Calculated properties

1. 4H-SiC in P63mc, C on Si's site next to interstitial H, 4H polytype, charge 0, spin 1/2, on the hexagonal site of Si, about Cs symmetry, nucleus: Si with 4 C at 1.88 to 2.00 Å, 3.19 Å from the atom with the most spin: HSE06 (remark: the isotropic part lacks core polarization) principal ²⁹Si hyperfine value (smallest in size) -75.1 MHz, principal ²⁹Si hyperfine value (middle in size) -75.4 MHz, principal ²⁹Si hyperfine value (largest in size) -94.3 MHz
2. Si-I, H–Ge defect pair (H_i–Ge_Si), charge 0, spin 1/2, about C3v symmetry, nucleus: Si with 1 H at 1.58 Å and 3 Si at 2.32 Å, 3.29 Å from the atom with the most spin: HSE06 (remark: this charge is never the stable one; probably depends on the cell's size; the isotropic part lacks core polarization) principal ²⁹Si hyperfine value (smallest in size) -71.6 MHz, principal ²⁹Si hyperfine value (middle in size) -71.6 MHz, principal ²⁹Si hyperfine value (largest in size) -128 MHz
3. α-quartz SiO2 in No. 154, oxygen divacancy (V_O–V_O), charge +1, spin 1/2, about C1 symmetry, nucleus: Si with 4 O at 1.58 to 1.81 Å, part of the defect, 4.85 Å from the atom with the most spin: HSE06 (remark: this charge is never the stable one; the isotropic part lacks core polarization) principal ²⁹Si hyperfine value (smallest in size) -0.24 MHz, principal ²⁹Si hyperfine value (middle in size) 0.26 MHz, principal ²⁹Si hyperfine value (largest in size) 0.27 MHz
4. beta-Si3N4, N on the Si site, charge 0, spin 1/2, about C1 symmetry, nucleus: Si with 4 N at 1.71 to 1.77 Å, 2.63 Å from the atom with the most spin: HSE06 (remark: the isotropic part lacks core polarization) principal ²⁹Si hyperfine value (smallest in size) -27.8 MHz, principal ²⁹Si hyperfine value (middle in size) -28.2 MHz, principal ²⁹Si hyperfine value (largest in size) -35.4 MHz